Computed values

formula  symmetry  case  functional  result
(100) NbTiSb surface  I4mm, tetragonal  d_slab = 5.3 Å  r2SCAN  near-Fermi-level density of states (DOS, window half-width ≈ 0.2 eV) 1.093 states/eV per atom
AlGa3InP3As2  C222, orthorhombic  -  r2SCAN  reciprocal of the direction-averaged inverse hole effective mass 0.207 m₀; In4AlP3As2–Ga4AlP3As2 mixing energy (I-4m2 endmembers as reference) 11.52 meV per atom